O1-NiO2 [P-3m1] / r²SCAN+U+rVV10 / bulk/shear modulus ratio: 1.56 / speed of sound (longitudinal): 5.47 km s⁻¹ / v_t: 3.22 km s⁻¹ / v_m: 3.56 km s⁻¹ / T_Debye: 499 K / minimum lattice thermal conductivity: 1.5 W/mK
ZnCuPtHf [No. 216] / r2SCAN meta-GGA (remark: metallic, and in good metals electrons carry most of the heat) / bulk/shear modulus ratio: 6.72 / speed of sound (longitudinal): 3.87 km s⁻¹ / v_t: 1.36 km s⁻¹ / v_m: 1.55 km s⁻¹ / T_Debye: 185 K / minimum lattice thermal conductivity: 0.59 W/mK